Crystal & Symmetry & System & measured & Method & Remark & Result \\
\hline
cubic CdO2 & Pa-3 & - & - & DFT (PBEsol) & - & formation enthalpy -0.57 eV/atom \\
potassium sulphide (K2S) & Pnma, orthorhombic & - & - & DFT (PBEsol) & - & static relative permittivity 9.3 \\
Rb2TeBr5Cl & I4, tetragonal & - & - & DFT (PBEsol) & - & formation enthalpy -1.22 eV/atom \\
InAlN2 & P3m1 & at 6 GPa & - & r2SCAN meta-GGA & - & lowest Γ-point phonon frequency excluding acoustic modes (imaginary reported as negative) 147.4 cm⁻¹; average κL at 300 K 106.5 W m-1 K-1; lattice thermal conductivity perpendicular to the c axis at 300 K 117.6 W m-1 K-1; directionally averaged lattice thermal conductivity at 300 K without isotope scattering 107.8 W m-1 K-1 \\
O3-NaTiO2 & R-3m, rhombohedral & - & - & DFT (PBEsol) & - & average volume per atom 10.4 Å³ per atom \\
GeClI & Pnma, orthorhombic & - & - & mTASK & - & calculated direct gap Eg,dir 3.635 eV \\
La2GaCu3O6 & C2/m, monoclinic & - & - & HSE06 hybrid DFT & doubtful: the cell and its end members may not have kept one structure & energy of mixing ΔE_mix (reference states: LaCuO2 and GaCuO2, both in space group R-3m) 99.82 meV atom⁻¹ \\
Ta2PtAl3 & R-3m & - & - & r2SCAN meta-GGA & - & calculated electronic band gap 0.00 eV \\
Ba4SrTe5 & R-3m & +1.2% uniaxial strain along [0001] & - & optB88-vdW & - & calculated electronic band gap 1.63 eV \\
Al3B3As4Sb2 & P3m1 & +1.5% biaxial strain in the (0001) plane, other dimensions held & - & SG4 & - & strain energy 4.884 meV atom⁻¹; half-trace of the in-plane stress tensor (compression negative) 2.567 GPa \\
NaAuSnSe2 & P2/c & - & - & DSH+SOC & - & calculated direct gap Eg,dir 2.276 eV \\
B3 aluminum antimonide & - & -2% uniaxial strain parallel to [111] & unstrained AlSb (cubic, F-43m): a = 6.14 Å; unstrained AlSb (zincblende, F-43m): density 4.3 g/cm³ (300 K) & r2SCAN meta-GGA & - & unit cell dimension a 6.160 Å; mass per unit volume 4.228 g/cm³; ⟨dNN⟩ 2.651 Å; distance from antimony to the closest atom in its first coordination shell 2.651 Å; maximum first-shell Sb–neighbour separation r_max 2.673 Å; mean ε_trans 0.425 % \\